According to r2SCAN, wurtzite GaN with 8.33% Y on the cation sublattice (film orientation (0001), +3% biaxial strain, Ga44Y4N48 simulation cell, one quasi-random structure) (remark: not checked against measurements) has a c-axis longitudinal speed of sound under open-circuit conditions of 7.31 km/s. According to scalar-relativistic ωB97M-V, the Mn + Tc system (two neutral atoms in free space) (lowest electronic state found, relative to the separated-atom limit) (remark: not checked against measurements) has an interatomic potential energy U(r) at r = 0.6 Å of 975.8 eV, an interatomic potential energy U(r) at r = 0.7 Å of 528.7 eV, an interatomic potential energy U(r) at r = 0.8 Å of 292.5 eV, an interatomic potential energy U(r) at r = 0.9 Å of 167.6 eV, an interatomic potential energy U(r) at r = 1 Å of 98.04 eV and an interatomic potential energy U(r) at r = 1.1 Å of 57.42 eV. According to HSE06-D3(BJ)//r2SCAN+rVV10, the etch step (*Si)GeF3 + HF(g) → *SiH + GeF4(g) (HF breaking the last Ge-Si back bond; once the site has reacted with 2 F2) on Si0.5Ge0.5(100)-(2×1) with one F per dimer atom (initial bond lengths at one Ge site: Ge–F 1.70, 1.74, 1.75 Å, Ge–Si 2.38 Å, cell area 1.22 nm²) (remark: not checked against measurements; one random arrangement of the alloy) has an adsorption energy E_ads prior to reaction, with negative values for exothermic adsorption of -0.25 eV, a ΔE (separated reactants → separated products) of 0.02 eV, a ΔE_rxn (separated reactants → adsorbed products, before desorption) of -0.40 eV and a desorption energy (E_des) of the gas-phase product of 0.43 eV. At the rev-vdW-DF2//r2SCAN+rVV10 level, HF on a GaN(0001) slab with 75% as many Cl as top Ga atoms (not dissociated, surface concentration 0.95E14 cm-2) (remark: not checked against measurements; distant slab atoms move, so it may depend on the cell's size; the slab has an unscreened polarization field) shows an adsorption energy E_ads (negative = exothermic) of -0.28 eV.